First-principles data

1. intermetallic HfPt5Al2 [I4/mmm, No. 139], (114) surface plane: DFT-r2SCAN surface energy 1.61 J/m²
2. Zn2SiSe4 [I-42m]: DFT-HSE06 volume 24.4 Å³ per atom